crystal & space group & case & functional & remark & theoretical tensile strength (estimated at the strain of the r2SCAN stress peak) [GPa] \\
\hline
AlN & P63mc & wurtzite structure, under a constant hydrostatic pressure of 4 GPa, in tension along [0001], other stresses relaxed, stress and strain counted from the hydrostatic state & HSE06 on r2SCAN geometries & not checked against measurements & 47.4 \\